First-principles data

According to HSE06+D3(BJ), C8H18N2Te4 (C2/m) (at 0.5 GPa) has an electron band mass of 1.21 m₀.